- RbCeTeCl2 [Cmcm]: r²SCAN+rVV10 formation enthalpy -2.2 eV atom⁻¹
- GeTe2 [Ibam]: r²SCAN+rVV10 formation enthalpy 0.0 eV atom⁻¹
- Ta8Nb3 [C2/m]: r²SCAN formation enthalpy 0.0 eV atom⁻¹
- CsPdH3 [P63/mmc]: r²SCAN formation enthalpy -0.2 eV atom⁻¹
- EuGa2Te4 [Cccm]: r²SCAN+rVV10 formation enthalpy -0.8 eV atom⁻¹
- BaPd9Ge2 [I41/amd]: r²SCAN formation enthalpy -0.5 eV atom⁻¹
- DyNiSn [Pnma]: r²SCAN formation enthalpy -0.7 eV atom⁻¹
- Tl2CrTi2S6 [P-1]: r²SCAN formation enthalpy -1.2 eV atom⁻¹
- TiNbMnCo [F-43m]: r²SCAN formation enthalpy -0.2 eV atom⁻¹
- IrSeI [C2/m]: r²SCAN+rVV10 formation enthalpy -0.2 eV atom⁻¹
- Hf2Nb2In [I4/mmm]: r²SCAN formation enthalpy -0.2 eV atom⁻¹
- C11H14BrNO3 [P21]: r²SCAN+rVV10 formation enthalpy -0.2 eV atom⁻¹